{"formula": "LT-TiPtGe", "xc": "HSE06", "computed band gap [eV]": 1.64}
{"formula": "GaAlPSb", "sg": "Pmc21", "xc": "HSE06", "bulk modulus [GPa]": 69}
{"formula": "TaRh2Zn", "sg": "I4/mmm", "xc": "PBEsol", "lowest optical phonon at the zone centre (negative if imaginary) [cm⁻¹]": 133.7, "resistivity from phonons at 300 K (in the basal plane) [μΩ cm]": 32.07, "resistivity from phonons at 300 K (along c) [μΩ cm]": 5.376, "electron-phonon coupling constant λ": 0.233, "electrons' mean free path at 300 K [nm]": 12.77}
{"formula": "SrNiAuGa", "sg": "R3m", "xc": "r²SCAN", "energy of formation [eV per atom]": -0.47}
{"formula": "Rh5Ni", "sg": "P4/mmm", "xc": "rVV10", "computed band gap [eV]": 0.00}
{"formula": "Sn5GeSi3C3", "sg": "Cm", "case": "+2% biaxial strain in the (010) plane, other dimensions held", "xc": "PBEsol+D3(BJ)", "density of states within about 0.4 eV of the Fermi level [states/eV per atom]": 0.133}
{"formula": "In4SbN3", "sg": "Pm-3m", "xc": "r²SCAN", "computed band gap [eV]": 0.00}
{"formula": "RuCuTi2", "sg": "Fm-3m", "xc": "PBEsol", "elastic constant C44 [GPa]": 82.05, "Poisson's ratio (Hill average)": 0.394, "longitudinal speed of sound in a polycrystal [km/s]": 5.642, "transverse speed of sound in a polycrystal [km/s]": 2.364, "elastic Debye temperature [K]": 329.9}